We ran r2SCAN on SnSi3Ge4 in No. 115 (-1.6% uniaxial strain along [001]) and found that its mean atomic volume is 22.8 Å^3/atom.